## Y$_{5}$Pd$_{2}$Sn (I4/mcm)
r2SCAN results
4d-projected electron count per Y site in the occupied bands: 2.0
DOS-weighted average of E − E$_{F}$ over occupied Y 4d states: -1.72 eV
4d-projected electron count per Pd site in the occupied bands: 9.3
DOS-weighted average of E − E$_{F}$ over occupied Pd 4d states: -3.55 eV
5s-projected electron count per Sn site in the occupied bands: 1.4
DOS-weighted average of E − E$_{F}$ over occupied Sn 5s states: -7.61 eV

## Ti5As2S (Pbam)
r2SCAN results
3p-projected electron count per S site in the occupied bands: 4.5
DOS-weighted average of E − E$_{F}$ over occupied S 3p states: -6.31 eV

## Sr2Ir4SnSb3 (P-4m2)
r2SCAN results
5s-projected electron count per Sb site in the occupied bands: 1.6
DOS-weighted average of E − E$_{F}$ over occupied Sb 5s states: -10.48 eV
5p-projected electron count per Sb site in the occupied bands: 3.5
DOS-weighted average of E − E$_{F}$ over occupied Sb 5p states: -4.29 eV

## La$_{2}$Ni$_{8}$P (Amm2)
r2SCAN results
5d-projected electron count per La site in the occupied bands: 2.5
DOS-weighted average of E − E$_{F}$ over occupied La 5d states: -2.89 eV
4f-projected electron count per La site in the occupied bands: 0.3
DOS-weighted average of E − E$_{F}$ over occupied La 4f states: -1.85 eV
3d-projected electron count per Ni site in the occupied bands: 8.9
DOS-weighted average of E − E$_{F}$ over occupied Ni 3d states: -1.90 eV

## SrLaCuTe$_{3}$ (Pnma)
r2SCAN+rVV10 results
5d-projected electron count per La site in the occupied bands: 2.0
4f-projected electron count per La site in the occupied bands: 0.2
mean energy of the filled lanthanum 4f states measured from the valence band edge: -1.26 eV
3d-projected electron count per Cu site in the occupied bands: 9.8
mean energy of the filled copper 3d states measured from the valence band edge: -1.92 eV
5s-projected electron count per Te site in the occupied bands: 1.7

## NdNiAl (P$\bar{6}$2m)
r2SCAN results
5d-projected electron count per Nd site in the occupied bands: 2.4
DOS-weighted average of E − E$_{F}$ over occupied Nd 5d states: -2.19 eV
3d-projected electron count per Ni site in the occupied bands: 8.9
DOS-weighted average of E − E$_{F}$ over occupied Ni 3d states: -1.86 eV
3p-projected electron count per Al site in the occupied bands: 2.2
DOS-weighted average of E − E$_{F}$ over occupied Al 3p states: -2.44 eV

## BaSrAgSn (F$\bar{4}$3m)
r2SCAN results
5p-projected electron count per Ba site in the occupied bands: 6.0
DOS-weighted average of E − E$_{F}$ over occupied Ba 5p states: -13.51 eV
4d-projected electron count per Ag site in the occupied bands: 9.9
DOS-weighted average of E − E$_{F}$ over occupied Ag 4d states: -4.28 eV
5s-projected electron count per Sn site in the occupied bands: 1.7
DOS-weighted average of E − E$_{F}$ over occupied Sn 5s states: -6.45 eV

## MnCu$_{4}$Sn (F$\bar{4}$3m)
r2SCAN results
5p-projected electron count per Sn site in the occupied bands: 3.5
DOS-weighted average of E − E$_{F}$ over occupied Sn 5p states: -3.82 eV

## Y$_{2}$W$_{4}$Ni$_{3}$C$_{3}$ (C2/c)
r2SCAN results
4d-projected electron count per Y site in the occupied bands: 2.2
DOS-weighted average of E − E$_{F}$ over occupied Y 4d states: -3.04 eV
5d-projected electron count per W site in the occupied bands: 4.8
DOS-weighted average of E − E$_{F}$ over occupied W 5d states: -3.59 eV
3d-projected electron count per Ni site in the occupied bands: 8.7
DOS-weighted average of E − E$_{F}$ over occupied Ni 3d states: -2.09 eV

## ordered Rb$_{0.5}$Na$_{0.5}$ZnSb (P$\bar{3}$m1)
r2SCAN+rVV10 results
5p-projected electron count per Sb site in the occupied bands: 4.6
mean energy of the filled antimony 5p states measured from the valence band edge: -2.05 eV

## Ba$_{2}$PdAs$_{2}$ (C2/m)
r2SCAN+rVV10 results
5p-projected electron count per Ba site in the occupied bands: 6.0
DOS-weighted average of E − E$_{F}$ over occupied Ba 5p states: -13.22 eV
4d-projected electron count per Pd site in the occupied bands: 9.4
DOS-weighted average of E − E$_{F}$ over occupied Pd 4d states: -2.76 eV
4s-projected electron count per As site in the occupied bands: 1.8
DOS-weighted average of E − E$_{F}$ over occupied As 4s states: -10.01 eV

## Sr$_{2}$Pt$_{6}$BSb (R$\bar{3}$m)
r2SCAN results
5p-projected electron count per Sb site in the occupied bands: 3.6
DOS-weighted average of E − E$_{F}$ over occupied Sb 5p states: -4.58 eV

## La$_{2}$SnSe$_{5}$ (Pbam)
r2SCAN+rVV10 results
5d-projected electron count per La site in the occupied bands: 1.8
4f-projected electron count per La site in the occupied bands: 0.2
DOS-weighted average of E − E$_{F}$ over occupied La 4f states: -1.94 eV
5s-projected electron count per Sn site in the occupied bands: 1.3
DOS-weighted average of E − E$_{F}$ over occupied Sn 5s states: -7.86 eV
5p-projected electron count per Sn site in the occupied bands: 2.0

## Sn$_{2}$Bi$_{2}$Po$_{5}$ (P$\bar{3}$m1)
r2SCAN+rVV10 results
5s-projected electron count per Sn site in the occupied bands: 1.9
DOS-weighted average of E − E$_{F}$ over occupied Sn 5s states: -6.52 eV
5p-projected electron count per Sn site in the occupied bands: 2.0
DOS-weighted average of E − E$_{F}$ over occupied Sn 5p states: -3.30 eV
6s-projected electron count per Bi site in the occupied bands: 2.0
DOS-weighted average of E − E$_{F}$ over occupied Bi 6s states: -11.14 eV

## La$_{3}$Mg$_{2}$In (P4/mmm)
r2SCAN results
5p-projected electron count per In site in the occupied bands: 2.0
DOS-weighted average of E − E$_{F}$ over occupied In 5p states: -1.43 eV

## LaRe$_{2}$Si$_{2}$ (Imma)
r2SCAN results
5d-projected electron count per La site in the occupied bands: 2.3
DOS-weighted average of E − E$_{F}$ over occupied La 5d states: -2.63 eV
4f-projected electron count per La site in the occupied bands: 0.2
DOS-weighted average of E − E$_{F}$ over occupied La 4f states: -1.82 eV
5d-projected electron count per Re site in the occupied bands: 5.9
DOS-weighted average of E − E$_{F}$ over occupied Re 5d states: -2.99 eV